| formula | space group | case | functional | mean atomic volume [Å³ per atom] |
|---|---|---|---|---|
| BaO3Sb | R-3, no. 148 | -2.25% biaxial strain parallel to (11-20) | r2SCAN | 14.9 |
| ordered Cd0.75Zn0.25S0.75Te0.25 | R3m, no. 160 | - | LC-ωPBE | 25.1 |
| AlCaZn | C2/m, no. 12 | - | N12 | 20.8 |
| CaO3 | Aea2, no. 41 | - | Hartree-Fock | 12.6 |